| Crystal | Symmetry | Theory | Result | observed |
|---|---|---|---|---|
| Pb2MnF6 | Imm2 | r2SCAN+U | magnetic moment 0.0 μB per atom | - |
| Cs2LiCr3F12 | R-3m, rhombohedral | r2SCAN+U | density 4.05 g/cm³; energy above competing phases -15 meV/atom | - |
| Se2O4 | P-1, triclinic | r2SCAN+D4 | formation energy -0.7 eV per atom | SeO2 (P42/mbc): formation enthalpy -230 kJ/mol (298 K) |
| RbIrTe2 | R-3m, rhombohedral | r2SCAN | formation energy -0.6 eV per atom | - |